DFT (r2SCAN) gives the 19 non-hydroxyl O atoms (those within 4 Å of the defect) at an O vacancy holding two H (charge +2; as one H on metal and a hydroxyl; the missing O was bonded to 1 Ga and 3 Zn; nearest metals Zn at 1.8 Å, Zn at 1.9 Å, Zn at 2.7 Å, Ga at 3.1 Å and In at 3.4 Å) in amorphous InGaZnO4 (remark: not checked against measurements; a learned potential made the glass; without the cell's charged background, about 0.2 eV higher per unit of positive charge) an average defect-induced change in the initial-state O 1s binding energy of the same atoms of 0.12 eV.